First-principles data

DFT-PBEsol predicts that SnSiGe2 (space group P-4m2, tetragonal) has a c44 of 48.45 GPa, a Poisson's ratio (Hill) of 0.242, an empirically predicted hardness HV of 5.991 GPa, a vL (polycrystal) of 4.865 km s⁻¹, a transverse elastic wave velocity in the polycrystal of 2.839 km s⁻¹ and an elastic Debye temperature θD of 322.2 K. PET-OMat-S (machine-learned potential) gives SnZn3 (space group R-3m, rhombohedral) a c44 of 16.71 GPa, a Poisson's ratio (Hill) of 0.326, a vL (polycrystal) of 3.418 km s⁻¹, a transverse elastic wave velocity in the polycrystal of 1.737 km s⁻¹ and an elastic Debye temperature θD of 216.2 K. PET-OMat-S (machine-learned potential) predicts that MgCsSbCl6 (space group P312, trigonal) has a c44 of 5.29 GPa, a Poisson's ratio (Hill) of 0.329, a vL (polycrystal) of 2.865 km s⁻¹, a transverse elastic wave velocity in the polycrystal of 1.446 km s⁻¹ and an elastic Debye temperature θD of 147.4 K. DFT-PBEsol predicts that Al2CaSe4 (space group I-42m, tetragonal) has a c44 of -2.18 GPa. PET-MAD-S 1.6 (machine-learned potential) predicts that IrLaSr (space group P3m1, trigonal) has a c44 of 7.92 GPa, a Poisson's ratio (Hill) of 0.327, a vL (polycrystal) of 2.561 km s⁻¹, a transverse elastic wave velocity in the polycrystal of 1.298 km s⁻¹ and an elastic Debye temperature θD of 130.9 K. DFT-PBEsol gives chalcopyrite MgSiP2 a c44 of 50.01 GPa, a Poisson's ratio (Hill) of 0.315, a vL (polycrystal) of 7.184 km s⁻¹, a transverse elastic wave velocity in the polycrystal of 3.736 km s⁻¹ and an elastic Debye temperature θD of 453.3 K. PET-MAD-S 1.6 (machine-learned potential) gives Zn4N2BrI (space group R-3m, rhombohedral) a c44 of 9.38 GPa and a Poisson's ratio (Hill) of 0.383. PET-MAD-S 1.6 (machine-learned potential) gives NbVN2 (space group P3m1) a c44 of 26.73 GPa, a Poisson's ratio (Hill) of 0.420, a vL (polycrystal) of 6.760 km s⁻¹, a transverse elastic wave velocity in the polycrystal of 2.507 km s⁻¹ and an elastic Debye temperature θD of 372.0 K. DFT-PBEsol gives CaAgSb (space group P63mc) a c44 of 37.80 GPa, a Poisson's ratio (Hill) of 0.262, a vL (polycrystal) of 4.060 km s⁻¹, a transverse elastic wave velocity in the polycrystal of 2.307 km s⁻¹ and an elastic Debye temperature θD of 264.6 K. PET-OMAD-S (machine-learned potential) gives ZrO2 (space group P4_2/nmc, tetragonal) a c44 of 40.82 GPa, a Poisson's ratio (Hill) of 0.308, a vL (polycrystal) of 6.865 km s⁻¹, a transverse elastic wave velocity in the polycrystal of 3.617 km s⁻¹ and an elastic Debye temperature θD of 540.0 K. As measured, it has a Poisson's ratio of 0.31 (tetragonal, TZP ceramic). As measured, ZrO2 (phase not stated) has a longitudinal speed of sound of 7020 m/s (ceramic, sample density 5.70 g/cm3) and a transverse speed of sound of 3660 m/s (ceramic, sample density 5.70 g/cm3). PET-OMat-S (machine-learned potential) predicts that RuTi2Si2 (space group P4/mbm, tetragonal) has a c44 of 105.9 GPa, a Poisson's ratio (Hill) of 0.264, a vL (polycrystal) of 7.161 km s⁻¹, a transverse elastic wave velocity in the polycrystal of 4.054 km s⁻¹ and an elastic Debye temperature θD of 548.0 K. PET-MAD-S 1.6 (machine-learned potential) gives Al2GeS (space group I-42d) a c44 of 44.32 GPa, a Poisson's ratio (Hill) of 0.291, a vL (polycrystal) of 6.172 km s⁻¹, a transverse elastic wave velocity in the polycrystal of 3.351 km s⁻¹ and an elastic Debye temperature θD of 398.4 K.